Computed values

- NiRuGe [Cm, no. 8]: r²SCAN electrons per atom (filled shells, Ge 4p) 2.8, band centre from the Fermi level (filled shells, Ge 4p) -4.57 eV